Computed values

Formula, Symmetry, System, measured, Method, Remark, Ionisation energy [eV]
AgZn2AlSe4, I-42m, "(101) surface, ending in half a plane of Ag over Se, from the bulk band edges", -, hybrid DFT (HSE06), -, 6.21
C20H26O16Zn2(1-10), P-1, "top layer O (out of ZnC3HO2), then H, C, O, ZnC3HO (out of ZnC3HO2) and CO, from the bulk band edges", -, hybrid DFT (HSE06), -, 6.53
MgNb2O4(011), Pbcm, "top layer half a layer of Nb, then 2 O, MgNb, 2 O and Nb, from the bulk band edges", -, hybrid DFT (HSE06), -, 4.05
ordered BeGeAs0.5P1.5(100), C2, "top layer half a layer of AsP, then BeGe, from the bulk band edges", -, DFT (r2SCAN), -, 5.54
Na2TmWO4(PO4), Ibca, "(011) surface, top layer Na, then Tm, from the bulk band edges", -, hybrid DFT (HSE06), 4f levels left out, 7.18
Ti2VO5(100), C2/c, "top layer VO, then O, from the bulk band edges", -, hybrid DFT (HSE06), -, 4.25
alpha-PbO2-type ZnF2(010), -, "top layer 2 F, then Zn, from the bulk band edges", -, DFT (r2SCAN), -, 8.37
Sr4Zn3F14, P-62m, "(11-20) surface, ending in 2 F over 2 F and Sr4F2, from the bulk band edges", -, DFT (r2SCAN), -, 7.59
anti-Ruddlesden-Popper Ba4Sb2O(101), -, "top layer half a layer of BaO, then Ba, from the bulk band edges", -, r²SCAN+rVV10, -, 2.38
Sc2CrF8(010), C2/m, "top layer 2 F, then Sc2CrF4, from the bulk band edges", -, r²SCAN+U, -, 4.79
Sr2ZnO3(001), Pnma, "top layer Sr, then O, from the bulk band edges", -, hybrid DFT (HSE06), -, 4.43
C6H15NO8(101), P21, "top layer H, then 2 H (out of C2H3O5), CH, CH (out of CH2), N, H (out of 3 H), HO, H, O, 2 H (out of 3 H), 2 H, H (out of CH2), O, C2HO5 (out of C2H3O5) and C4H2, from the bulk band edges", -, r²SCAN+rVV10, -, 5.20
BaY4Si5O17(010), P21/m, "top layer half a layer of O, then O and Y, from the bulk band edges", -, DFT (r2SCAN), -, 7.17
ordered Ba0.25Sr0.75TiO3(100), P4/mmm, "top layer BaSr3O4, then Ti4O8, from the bulk band edges", -, hybrid DFT (HSE06), -, 4.21
TiNb3O6(11-20), R-3, "top layer O, then O (out of NbO2), NbO (out of NbO2) and NbO, from the bulk band edges", -, hybrid DFT (HSE06), -, 5.64
Ba5Sb3(0001), P63/mcm, "top layer half a layer of Ba, then Ba3Sb3, from the bulk band edges", -, r²SCAN+rVV10, -, 2.05
Mg2TeS, I-42d, "(101) surface, ending in half a plane of Te over Mg, from the bulk band edges", -, hybrid DFT (HSE06), -, 6.69
SnS2(111), Fd-3m, "top layer half a layer of Sn, then 4 S, from the bulk band edges", "SnS2 (P-3m1): ionisation energy 6.44 eV (single crystal, 300 K, slight surface contamination, possible band bending, XPS)", DFT (r2SCAN), -, 6.41
ordered Cd0.5Zn0.5Se(11-3), Cm, "top layer CdZnSe2, then CdZnSe2, from the bulk band edges", -, r²SCAN+rVV10, -, 5.94
EuBi2O4Br(114), P4/mmm, "top layer BiO2, then EuBr, from the bulk band edges", -, hybrid DFT (HSE06), -, 6.05
ordered BaZr0.75Ti0.25O3(101), P4/mmm, "top layer O (out of BaO), then TiO (out of TiO2), O (out of BaO), ZrO (out of ZrO2) and BaO, from the bulk band edges", -, DFT (r2SCAN), -, 6.29
cubic BaTiO3(211), -, "top layer half a layer of O, then BaTiO, from the bulk band edges", -, DFT (r2SCAN), -, 6.08
CaBi2PdO6(10-14), R3, "top layer O, then O, O and 2 Bi, from the bulk band edges", -, hybrid DFT (HSE06), -, 6.66
Ba6Y2W3O18, R-3m, "(10-14) surface, ending in Ba over O, from the bulk band edges", -, DFT (r2SCAN), -, 4.72
MgCoP4O12(001), C2/c, "top layer O, then O and O, from the bulk band edges", -, hybrid DFT (HSE06), -, 9.21
Ba2NiTeO6(10-14), R-3m, "top layer half a layer of Ba, then O, from the bulk band edges", -, hybrid DFT (HSE06), -, 5.37
Cs3MnO3(011), P-1, "top layer Cs, then Cs and Cs, from the bulk band edges", -, hybrid DFT (HSE06), "The ionisation energy lies outside the usual range, so it may be wrong", 2.49
Cu2GaCrO4(10-11), P-3m1, "top layer half a layer of O, then half a layer of CuO, half a layer of Cr, half a layer of CuO, half a layer of O and Ga, from the bulk band edges", -, r²SCAN+U, -, 5.67
ordered Mg0.2Cd0.8Te(001), I-4m2, "top layer half a layer of Cd, then Te, Cd, Te and Mg, from the bulk band edges", -, hybrid DFT (HSE06), -, 5.60
double perovskite Ba2CaTeO6(100), -, "top layer O, then 2 Ba, from the bulk band edges", -, hybrid DFT (HSE06), -, 5.41
ordered SrTe0.75Se0.25(121), P2/c, "top layer Sr4Te3Se, then Sr4Te3Se, from the bulk band edges", -, r²SCAN+rVV10, -, 4.65
Ca2MnWO6, P21/c, "(001) surface, ending in O over 2 Ca, from the bulk band edges", -, hybrid DFT (HSE06), -, 4.20